Calculated properties

With PET-OMat-S (machine-learned potential), we obtain for GeMoNi (space group Pnma, orthorhombic) a G_VRH of 72.95 GPa, a Young's modulus (Voigt–Reuss–Hill average) of 195.6 GPa, a highest Γ-point phonon frequency of the simulation cell of 295.1 1/cm, a νH of 0.341, a longitudinal sound velocity vl (polycrystalline) of 5.717 km/s and a polycrystalline transverse sound velocity of 2.811 km/s.
Calculations on BaCoSi₂ (space group Pmmn, orthorhombic) with SevenNet-0 (machine-learned potential) yield a G_VRH of 21.78 GPa, a Young's modulus (Voigt–Reuss–Hill average) of 58.72 GPa, a νH of 0.348, a longitudinal sound velocity vl (polycrystalline) of 4.255 km/s, a polycrystalline transverse sound velocity of 2.054 km/s and a Debye temperature (elastic) of 252.0 K.
Calculations on AlInPdPt₅ (space group Immm, orthorhombic) with SevenNet-0 (machine-learned potential) yield a G_VRH of 48.27 GPa, a Young's modulus (Voigt–Reuss–Hill average) of 134.4 GPa, a highest Γ-point phonon frequency of the simulation cell of 176.9 1/cm, a mixing energy relative to Pd₆AlIn and Pt₆AlIn in the Fm3̄m structure of -16.79 meV atom⁻¹, a νH of 0.392 and a longitudinal sound velocity vl (polycrystalline) of 4.128 km/s.
With PBEsol, we obtain for C8N4H24BrCl (space group P21) a G_VRH of 5.14 GPa, a Young's modulus (Voigt–Reuss–Hill average) of 13.13 GPa, a highest Γ-point phonon frequency of the simulation cell of 3227 1/cm, a mixing energy relative to C₄N₂H₁₂Br and C₄N₂H₁₂Cl in the P21/c structure of 0.276 meV atom⁻¹, a νH of 0.278 and a longitudinal sound velocity vl (polycrystalline) of 3.396 km/s.